the gas-phase ion-pair formation e⁻ + Si(NMe2)3(OEt) → Si(NMe2)3⁺ + OEt⁻ + e⁻ was studied in PBE0-D3(BJ)//ωB97X-D3(BJ) (remark: not checked against measurements), where its thermochemical threshold at 0 K equals 8.38 eV.

the gas-phase ion-pair formation e⁻ + Te(OH)(OiPr) → Te(OH)⁻ + OiPr⁺ (rearranged) + e⁻ was studied in CCSD(T)//ωB97X-D3(BJ) (remark: not checked against measurements), where its thermochemical threshold at 0 K equals 6.41 eV.

Within B2GP-PLYP-D3(BJ)//ωB97X-D3(BJ), electron-impact ion-pair formation from gas-phase HfH2Cl2 giving HfHCl2⁺ and H⁻ (remark: not checked against measurements) is found to have a thermochemical threshold at 0 K of 10.28 eV.

Within B2GP-PLYP-D3(BJ)//ωB97X-D3(BJ), the gas-phase dissociative electron attachment e⁻ + TaEtCl3 → TaEtCl2⁻ + Cl (remark: not checked against measurements; a ground state's spin is unsure) is found to have a thermochemical threshold at 0 K of 3.65 eV.

the gas-phase dissociative ionization e⁻ + MoMeF4 → MoMeF3 + F⁺ + 2 e⁻ was studied in r2SCAN-D4//ωB97X-D3(BJ) (remark: not checked against measurements), where its thermochemical threshold at 0 K equals 21.90 eV.

the gas-phase ion-pair formation e⁻ + TaO(OH) → TaO⁺ + OH⁻ + e⁻ was studied in PBE0-D3(BJ)//ωB97X-D3(BJ) (remark: not checked against measurements), where its thermochemical threshold at 0 K equals 11.26 eV.

Within r2SCAN-D4//ωB97X-D3(BJ), the gas-phase ion-pair formation e⁻ + SnMe(OH) → SnMe⁺ + OH⁻ + e⁻ (remark: not checked against measurements) is found to have a thermochemical threshold at 0 K of 9.14 eV.

electron-attachment-induced NiPr2 loss from gas-phase SiF2(NiPr2) giving SiF2⁻ was studied in PBE0-D3(BJ)//ωB97X-D3(BJ) (remark: not checked against measurements), where its thermochemical threshold at 0 K equals 1.62 eV.

the gas-phase dissociative ionization e⁻ + Ru(allyl)I(CO)3 → Ru(allyl)I(CO)2⁺ + CO + 2 e⁻ was studied in ωB97M-V//ωB97X-D3(BJ) (remark: not checked against measurements), where its thermochemical threshold at 0 K equals 9.20 eV.

the gas-phase dissociative ionization e⁻ + GeMe3(SiMe3) → GeMe2(SiMe3)⁺ + CH3 + 2 e⁻ was studied in ωB97M-V//ωB97X-D3(BJ) (remark: not checked against measurements), where its thermochemical threshold at 0 K equals 9.25 eV.

Within ωB97M-V//ωB97X-D3(BJ), the gas-phase EI fragmentation WFCl5 + e⁻ → [WFCl4]⁺ + Cl + 2e⁻ (remark: not checked against measurements) is found to have a thermochemical threshold at 0 K of 10.82 eV.

the polar dissociation of an isolated MoCl2(NH2) molecule to MoCl2⁺ and NH2⁻ by electron impact was studied in PBE0-D3(BJ)//ωB97X-D3(BJ) (remark: not checked against measurements), where its thermochemical threshold at 0 K equals 11.70 eV.